Calculated properties

GaAl2P3 (space group Cmc2_1) (Cmc21 order with 44% unlike pairs) was studied in MACE-MPA-0 (machine-learned potential), where its configurational energy (Cm ordering taken as zero) equals 0.475 meV per atom.

ordered PtSe0.5Te1.5 (space group Pm) was studied in DFT (r2SCAN) (remark: doubtful: it includes the strain energy of another functional's geometry), where its configurational energy (Cm ordering taken as zero) equals -0.939 meV per atom.

ordered MgBr0.5Cl1.5 (space group P-1) was studied in DFT (r2SCAN) (remark: doubtful: it includes the strain energy of another functional's geometry), where its configurational energy (Cm ordering taken as zero) equals -1.602 meV per atom.

Within PBE+D4, ordered InSb0.5As0.5 (space group Cm) (R3m order) is found to have a configurational energy (Cm ordering taken as zero) of 12.59 meV per atom.

CoCu (space group C2/m) (R-3m order) was studied in PET-OMat-S (machine-learned potential), where its configurational energy (Cm ordering taken as zero) equals 13.66 meV per atom.

Within PET-OMat-S (machine-learned potential), SnGe2Te3 (space group P1) (P1 order with 56% unlike pairs) is found to have a configurational energy (Cm ordering taken as zero) of -0.454 meV per atom.

Within DFT (r2SCAN), ordered Ga0.5Al0.5As (space group Cm) is found to have a configurational energy (Cm ordering taken as zero) of -0.501 meV per atom.

Within DFT-PBE, NbWCN (space group Fdd2) (remark: doubtful: it includes the strain energy of another functional's geometry) is found to have a configurational energy (Cm ordering taken as zero) of 0.035 meV per atom.

ordered Zn0.25Cd0.75S (space group Cm) (P1 order with 46% unlike pairs) was studied in AM05, where its configurational energy (Cm ordering taken as zero) equals -5.153 meV per atom.

Within DFT-PBE, Sn2Sb2Te5 (space group P-1) (P-1 order with 50% unlike pairs) (remark: doubtful: it includes the strain energy of another functional's geometry) is found to have a configurational energy (Cm ordering taken as zero) of -2.695 meV per atom.

ordered Al0.25Ga0.75As0.5Sb0.5 (space group P1) (P1 order with 46% unlike pairs) was studied in hybrid DFT (HSE06) (remark: doubtful: it includes the strain energy of another functional's geometry), where its configurational energy (Cm ordering taken as zero) equals -9.197 meV per atom.

Within DFT-PBEsol, ordered In0.75Al0.25P0.75As0.25 (space group P1) is found to have a configurational energy (Cm ordering taken as zero) of 0.635 meV per atom.

Within GFN1-xTB (tight binding), ordered Sn0.125Ge0.125Si0.75 (space group P1) (P1 order with 56% unlike pairs) is found to have a configurational energy (Cm ordering taken as zero) of 9.872 meV per atom.

Within PET-OMAD-S (machine-learned potential), Al2PAs (space group R3m) is found to have a configurational energy (Cm ordering taken as zero) of 3.927 meV per atom.

Within WC, ordered CdS0.5Se0.5 (space group P3m1) (remark: doubtful: it includes the strain energy of another functional's geometry) is found to have a configurational energy (Cm ordering taken as zero) of 1.609 meV per atom.